- monoclinic InGa<sub>3</sub>BNP<sub>4</sub> (No. 8): OFR2 (remark: doubtful: it includes the strain energy of another functional's geometry) energy of mixing from Ga4BNP4 and In4BNP4 in the Cm structure 15.14 meV/atom